Computed values

We ran ωB97X-D3(BJ) on the gas-phase oxidative addition Ir(hfac)(CO)2 + SiH2Cl2 → IrH(SiHCl2)(hfac)(CO)2 (hfac: hexafluoroacetylacetonate) and found that its d(Si–H) of the broken bond in the product is 2.62 Å, its Mayer bond index for the cleaved Si-H bond in the product is 0.08, its length of the new iridium–silicon bond in the reaction product is 2.32 Å, its Ir-Si Mayer BO (bond formed, product) is 0.95, its length of the new iridium–hydrogen bond in the reaction product is 1.60 Å and its Ir-H Mayer BO (bond formed, product) is 0.82.